Q: What does RPBE give for monoclinic C$_{2}$La$_{2}$Li$_{6}$SSe (space group Cm) (remark: doubtful: it includes the strain energy of another functional's geometry)?
A: The E$_{f}$ is -0.6 eV/atom.

Q: What does r2SCAN+rVV10 give for Bi2SbGaTe6 (space group Cm)?
A: The E$_{f}$ is -0.2 eV/atom.

Task: estimate the r2SCAN result for Ba2ZrSnO6 (space group Fm-3m).
Answer: E$_{f}$ -3.1 eV/atom

Task: estimate the SCAN result for monoclinic GeHf$_{2}$O$_{8}$Sn (space group Pm) (remark: doubtful: it includes the strain energy of another functional's geometry).
Answer: E$_{f}$ -2.8 eV/atom

Task: estimate the r2SCAN result for WTiO4 (space group Pmmm).
Answer: E$_{f}$ -2.6 eV/atom

Q: What does PBE+D3(BJ) give for trigonal Cd$_{2}$HgS$_{2}$Se (space group P3m1) (remark: doubtful: it includes the strain energy of another functional's geometry)?
A: The E$_{f}$ is -0.5 eV/atom.

Q: What does optB86b-vdW give for a 2D sheet of ReMo₃S₈ (space group Cm) (thickness 1 layer) (remark: doubtful: it includes the strain energy of another functional's geometry)?
A: The E$_{f}$ is -0.8 eV/atom.

Q: What does PBE give for orthorhombic Ge$_{3}$PdPt$_{5}$ (space group Amm2) (remark: doubtful: it includes the strain energy of another functional's geometry)?
A: The E$_{f}$ is -0.3 eV/atom.